{"compound": "Al3GaB2P6", "space_group": "C2, no. 5", "system": "neutral Al vacancy defect (site 1 of 3), supercell size: 36 atoms, reference: pure elements", "method": "PET-OMat-S (machine-learned potential)", "defect formation enthalpy ΔH_f [eV]": 3.48}
{"compound": "YGa2AlN4", "space_group": "Pmm2", "system": "neutral Al-on-Y antisite, 32-atom cell, from the pure elements", "method": "r2SCAN+D3(BJ)-ATM", "defect formation enthalpy ΔH_f [eV]": 0.03}
{"compound": "Sn2CdBeAs4", "space_group": "I-42m, no. 121", "system": "neutral Sn vacancy defect, supercell size: 32 atoms, reference: pure elements", "method": "DFT-LDA", "remark": "doubtful: it includes the strain energy of another functional's geometry", "defect formation enthalpy ΔH_f [eV]": 3.91}
{"compound": "Zn4CdMgO6", "space_group": "Pm, no. 6", "system": "neutral O vacancy defect (site 4 of 6), supercell size: 24 atoms, reference: pure elements", "method": "DFT-LDA", "remark": "doubtful: it includes the strain energy of another functional's geometry", "defect formation enthalpy ΔH_f [eV]": 2.96}